HISS+SOC gives PdAu4Al [Amm2, orthorhombic] a D(E) averaged from about 0.2 eV below to about 0.2 eV above EF of 0.275 states/eV per atom.
MS0 gives substitutional Sb on the As site (SbAs) in Ta4AuC2As [P-6m2, hexagonal] (1 in every 4 substituted) a D(E) averaged from about 0.4 eV below to about 0.4 eV above EF of 0.347 states/eV per atom.
r²SCAN predicts that substitutional Br on the C site (BrC) in Al4CO4 [Cmc21, orthorhombic] (1 in every 6 substituted) has a substitution energy of 5.28 eV.
r²SCAN predicts that Nb2VCr [Cmmm, orthorhombic] has a D(E) averaged from about 0.4 eV below to about 0.4 eV above EF of 1.347 states/eV per atom.
PET-MAD-S 1.6 (machine-learned potential) gives the (010) ordered PbS0.25Se0.75 surface [C2/m, monoclinic] (thickness t = 8.6 Å) a surface formation energy of 0.28 J m⁻².
r²SCAN gives substitutional Pb on the Fe site (PbFe) in tetrataenite (NiFe) (1 in every 16 substituted) a unit-cell parameter a of 2.543 Å, a lattice constant c of 3.562 Å, an average bond length at the dopant site (12 nearest neighbors) of 2.634 Å and a volumetric strain based on volume per atom of 3.130 %.
SevenNet-l3i5 (machine-learned potential) gives La2ScZn [P4mm] a lowest q = 0 optical phonon frequency ν_opt (minus sign if imaginary) of 47.14 cm-1.
HSE06 predicts that SrBi2S6 [P-31m] has a volume per atom of 27.9 Å³/atom.
SOGGA11 gives In2Ga5GeP2As6 [Amm2] (far pair) (remark: doubtful: it includes the strain energy of another functional's geometry) an energy change ΔE on forming the pair from isolated defects of -0.005 eV.
LDA predicts that ZrSiP2 [Pm, monoclinic] (remark: doubtful: it includes the strain energy of another functional's geometry) has a ΔEf of -0.86 eV atom⁻¹.
HSEsol gives KHoS2 [R-3m, rhombohedral] (remark: not the ground state) a theoretical Eg of 3.01 eV.
HSE06 gives ordered Hf0.5Zr0.5Ga [I41md, tetragonal] a theoretical Eg of 0.00 eV.
r²SCAN gives substitutional Re on the Pd site (RePd) in L12 PdCu3 (1 in every 8 substituted) a unit-cell parameter a of 3.673 Å, an average bond length at the dopant site (12 nearest neighbors) of 2.579 Å and a volumetric strain based on volume per atom of 0.086 %.
HSE06 predicts that IrRhNi2 [I-4m2, tetragonal] has a D(E) averaged from about 0.2 eV below to about 0.2 eV above EF of 0.775 states/eV per atom and a Fermi velocity averaged over the Fermi surface of 4.235 10⁵ m/s.
r²SCAN+D4 gives a two-dimensional crystal of ordered AgBr0.5Cl1.5 [Pm, monoclinic] (layer number N = 1) (remark: doubtful) a work function Φ of 7.06 eV.
HSE06 gives a neutral La-site vacancy (VLa) in La6Al2O [Fm-3m, cubic] (supercell of 36 atoms) a D(E) averaged from about 0.4 eV below to about 0.4 eV above EF of 0.736 states/eV per atom.
r²SCAN predicts that substitutional In on the Zn site (InZn) in SrPtZn [P63/mmc, hexagonal] (1 in every 8 substituted) has a unit-cell parameter a of 4.389 Å, a lattice constant c of 8.661 Å, an average bond length at the dopant site (3 nearest neighbors) of 2.640 Å and a volumetric strain based on volume per atom of 2.010 %.
r²SCAN predicts that the (10-11) Ta3Mo4 surface [R-3m, rhombohedral] (thickness t = 11.4 Å) has a surface formation energy of 3.38 J m⁻².
PET-OMat-S (machine-learned potential) gives ordered In0.2Al0.8As0.2Sb0.4P0.4 [Imm2, orthorhombic] a volume per atom of 25.9 Å³/atom.
r²SCAN gives Cd substituting for Mg in Mg2Sc6CO [Fm-3m] (1 in 6) a D(E) averaged from about 0.4 eV below to about 0.4 eV above EF of 0.761 states/eV per atom.
rSCAN predicts that Y2CI2 [R-3m, rhombohedral] (remark: doubtful: it includes the strain energy of another functional's geometry) has a ΔEf of -1.30 eV atom⁻¹.
PBEsol predicts that Ta2MnFe7Cd2 [Pm, monoclinic] has a D(E) averaged from about 0.4 eV below to about 0.4 eV above EF of 0.808 states/eV per atom, a spin polarisation of the electronic states near the Fermi level of 1.26 %, a highest spin moment of any atom of 1.762 Bohr magnetons and an energy relative to the composition-weighted average of TaFe4Cd and TaMn4Cd in their F-43m forms of 0.377 meV per atom.
PBEsol gives the (010) surface of Sc6GeSe2S3 [C2/m] (16.8 Å film) a work function Φ of 3.15 eV.
LDA predicts that Y2MnSnO6 [R3, rhombohedral] has a highest spin moment of any atom of 4.707 Bohr magnetons.